DFT results

MACE-MPA-0 (machine-learned potential) predicts that the Mg-Gd-In compound Mg2Gd3In (Cmmm) has a lowest optical phonon at the zone centre (negative if imaginary) of 37.02 cm⁻¹.

r2SCAN+D3(BJ) gives C6H16Ga2Cl4N2 (P-1) (on the lattice of C6H16Al2Cl4N2) a theoretical band gap of 5.24 eV.

r2SCAN meta-GGA gives ordered Cu2Zn0.5Cd0.5AlTe4 (Amm2) (-0.5% biaxial strain in the (001) plane) a theoretical band gap of 0.00 eV.

DFT (PBEsol) gives the Fe-Hg compound Fe5Hg (Cmmm) a lattice constant a of 4.107 Å, a lattice constant b of 12.03 Å, a lattice constant c of 3.064 Å, a density of 10.53 g/cm³ and a mean distance to the nearest neighbour of 2.452 Å.

HSE06 hybrid DFT predicts that the La-Ru-Zn compound LaRuZn4 (F-43m) has a density of states within about 0.2 eV of the Fermi level of 0.395 states/eV per atom, a shear modulus (Hill average) of 40.46 GPa, a Young's modulus (Hill average) of 106.8 GPa, an elastic constant C11 of 154.5 GPa, an elastic constant C12 of 71.30 GPa and an elastic constant C44 of 39.71 GPa.

r2SCAN+SOC gives strontium scandium iron oxide (SrSc2FeO6) (R-3) a magnetic moment of 0.20 μB per atom.

r2SCAN meta-GGA predicts that chromium platinum cobalt phosphide (CrPt4CoP) (P4/mmm) has a density of states within about 0.2 eV of the Fermi level of 0.621 states/eV per atom, a spin polarisation near the Fermi level of 55.95 % and a largest spin moment on one atom of 3.085 μB.

r2SCAN meta-GGA predicts that rubidium praseodymium selenide (RbPrSe2) (R-3m) (remark: doubtful) has a density of states within about 0.2 eV of the Fermi level of 0.820 states/eV per atom.

MVS predicts that Ba2AgAu4Sb3 (P-4m2) (+0.75% uniaxial strain along [110]) has a density of states within about 0.2 eV of the Fermi level of 0.255 states/eV per atom.

PET-OMat-S (machine-learned potential) predicts that the Ni-Cu-Zn compound Ni2CuZn (Fm-3m) has a formation energy of -0.12 eV per atom.

r2SCAN+rVV10 predicts that sodium manganese bismuth oxide (Na3Mn2BiO6) (C2/m) (at 10 GPa) has a magnetic moment of 0.00 μB per atom.

GW (G0W0 from PBE) gives ReO3-type scandium(III) fluoride a theoretical band gap of 11.10 eV.

HSE06 hybrid DFT gives rubidium strontium cadmium phosphide (Rb2SrCdP2) (P-4m2) a theoretical band gap of 1.41 eV.

HSE06 hybrid DFT predicts that ZnWO4 (P2/c) (at 20 GPa) has a theoretical band gap of 4.39 eV.

RPA@r2SCAN predicts that the Zr-Ti-Rh compound Zr2TiRh3 (Immm) has a formation energy of -0.82 eV per atom.

PET-OMat-S+D3(BJ) (machine-learned potential) gives C12H18Cd2Cl4N6Te2 (P-1) a lowest optical phonon at the zone centre (negative if imaginary) of -75.80 cm⁻¹.